Simulation summary

MACE-MPA-0 (machine-learned potential) predicts that AgSbSeTe (space group P3m1) has a V/N of 27 Å³ per atom.
DFT (LDA) predicts that trigonal TaSi3C2Ge2 (space group P3m1) has a V/N of 14 Å³ per atom.
SevenNet-0 (machine-learned potential) predicts that rhombohedral CdPbSSe (space group R3m) has a V/N of 25 Å³ per atom.
DFT-PBE gives orthorhombic Er5Co6In11 (space group Cmmm) a V/N of 21 Å³ per atom.
PET-OMat-S+D3(BJ) (machine-learned potential) gives In2SeS (space group P-3m1) (P3m1 order with 0% unlike pairs) a V/N of 28 Å³ per atom.
DFT-r2SCAN predicts that cubic TiLi2Al (space group Fm-3m) has a V/N of 15 Å³ per atom.
MACE-MPA-0 (machine-learned potential) gives BaInAlO4 (space group R3m) a V/N of 15 Å³ per atom.
TPSS gives cubic ordered W0.5Mo0.5O3 (space group Fm-3m) a V/N of 14 Å³ per atom.
rev-vdW-DF2 predicts that tetragonal SiC3 (space group P-4m2) has a V/N of 8 Å³ per atom.
PBEsol+D3(BJ) predicts that zinc-blende SiGe (space group F-43m) (at 6 GPa) has a V/N of 20 Å³ per atom.
MACE-MPA-0 (machine-learned potential) gives TiNbC (space group R3m) a V/N of 14 Å³ per atom.
PBEsol+D3(BJ) gives cubic K4SnS4 (space group P-43m) a V/N of 28 Å³ per atom.
DFT-r2SCAN predicts that tetragonal Sr2ZrSnO6 (space group P4/mbm) has a V/N of 14 Å³ per atom.
DFT-PBE gives Pb2HfRuO6 (space group P4/mmm) (at 9 GPa) a V/N of 13 Å³ per atom.
DFT-PBE gives tetragonal Sr2TiNbO6 (space group P4/mmm) (+1% [100] uniaxial strain) a V/N of 13 Å³ per atom.
PET-MAD-S 1.6 (machine-learned potential) predicts that In2AlSb2As (space group P3m1) has a V/N of 31 Å³ per atom.